Computed values

When SnSi5C6 in P31m, no. 157 is calculated with LDA, the theoretical widest band gap in the vicinity of the Fermi level is 2.364 eV and the theoretical occupied-unoccupied gap is 2.364 eV. When KSrVO4 in Pnma is calculated with HSE, the theoretical widest band gap in the vicinity of the Fermi level is 5.320 eV and the theoretical occupied-unoccupied gap is 5.320 eV. When an Y-for-Sc substitution (Y_Sc) in half-Heusler ScAuSn (25% Y) is calculated with HSE, the theoretical widest band gap in the vicinity of the Fermi level is 0.313 eV and the theoretical occupied-unoccupied gap is 0.313 eV. When a Sb-for-Bi substitution (Sb_Bi) (site 6 of 6) in ordered Ga0.5Al0.5Bi in P1, no. 1 (1 in 12) is calculated with PBE0 (remark: doubtful: the k-mesh, or the interpolation on it, may be too coarse), the theoretical widest band gap in the vicinity of the Fermi level is 0.466 eV and the theoretical occupied-unoccupied gap is 0.466 eV.